First-principles data

According to SG4, the (11-20) surface of KAcSeTe [R3m] (4.6 Å film) has a conduction band minimum below the vacuum level of 2.2 eV.

At the r2SCAN+SOC level, a neutral Rh vacancy defect (VRh) in tetragonal ScRhCu$_2$ [No. 123] (simulation box of 32 atoms) shows a mean density of states in a window of roughly ±0.4 eV centred on E$_F$ of 0.337 states/eV per atom.

At the r2SCAN+D3(BJ) level, a neutral Al vacancy defect (VAl) in monoclinic AlAsSe$_3$ [No. 12] (pure-element reservoirs, 30-atom supercell) shows a formation energy of 3.6 eV.

According to LDA, Co2WGe2 [Fmmm] has a mean density of states in a window of roughly ±0.4 eV centred on E$_F$ of 0.844 states/eV per atom.

According to r2SCAN, the (11-20) face of rhombohedral PdNiF$_6$ [No. 148] (film 9.8 angstroms in thickness) has a net spin moment of 0.2 Bohr magnetons per atom.

At the HSE06 level, the (010) face of monoclinic NbMoAl$_6$ [No. 12] (film 5.8 angstroms in thickness) shows a mean density of states in a window of roughly ±0.2 eV centred on E$_F$ of 0.232 states/eV per atom, a spin polarization near the Fermi level of -1.99 % and a largest on-site spin moment of 0.124 Bohr magnetons.

At the r2SCAN+D3(BJ) level, tetragonal ordered MgZr$_{0.5}$Ti$_{0.5}$ [No. 99] shows an average volume per atom of 21 Å^3/atom.

According to OFR2, a Cd substitutional on As (CdAs) in cubic Cu$_3$AsS$_4$ [No. 215] (substitution level 1/4) (remark: doubtful: it includes the strain energy of another functional's geometry) has a substitutional energy of -0.9 eV.

At the r2SCAN level, a neutral Al vacancy defect (VAl) (site 2 of 3) in orthorhombic WAl$_3$ [No. 25] (simulation box of 32 atoms) shows an average nearest-neighbor outward relaxation at the defect site of -0.045 angstrom and a maximum atomic displacement in the host lattice of 0.104 angstrom.

At the LDA level, orthorhombic BaMg$_5$Au$_2$ [No. 71] shows a mean density of states in a window of roughly ±0.4 eV centred on E$_F$ of 0.549 states/eV per atom.

At the r2SCAN level, orthorhombic Zr$_3$PtN [No. 63] shows an a of 3.362 angstrom, a b lattice parameter of 11.42 angstrom and a c-axis lattice parameter of 8.919 angstrom.

At the r2SCAN level, an Al substitutional on Ir (AlIr) in cubic Cr$_3$Ir [No. 223] (substitution level 1/8) shows a mean density of states in a window of roughly ±0.4 eV centred on E$_F$ of 1.185 states/eV per atom.

At the MACE-MPA-0 (machine-learned potential) level, a sheet of TiSn2Pt2Se10 [C2/m] (1 layer) (remark: doubtful: it includes the strain energy of another functional's geometry) shows an enthalpy of formation of -0.5 eV/atom.

At the LDA level, B substituting for N (3-fold site) in W2N3 [P63/mmc] (1 in 24) (remark: doubtful: it includes the strain energy of another functional's geometry) shows a substitutional energy of -3.8 eV.

According to r2SCAN, an As substitutional on Te (AsTe) (site 2 of 2) in tetragonal CsKNa$_2$Te$_2$ [No. 99] (substitution level 1/8) has a substitutional energy of 2.8 eV.

According to HSE06, hexagonal Rh$_3$Sn [No. 194] has a theoretical E$_{gap}$ of 0.0 eV.